C1 Ge3 Si4 [#38], +3% uniaxial strain along [100], other dimensions held by GGA-PBE => electronic density of states near the Fermi level (within about 0.2 eV) 0.125 states/eV per atom
Ge1 Sn1 V2 [#47] by GGA-PBE => electronic density of states near the Fermi level (within about 0.2 eV) 0.833 states/eV per atom, Fermi-surface average of vF 3.569 10⁵ m/s
C3 Pb2 Si3 Sn2 [#160], on the lattice of Ge2Si3C3Sn2 by GGA-PBE => electronic density of states near the Fermi level (within about 0.2 eV) 0.225 states/eV per atom
L21 CrCo2Al by DFT-LDA => electronic density of states near the Fermi level (within about 0.2 eV) 1.030 states/eV per atom, Fermi-surface average of vF 1.219 10⁵ m/s, spin polarization P close to the Fermi level 98.43 %, maximum atom-resolved spin moment 1.564 μ_B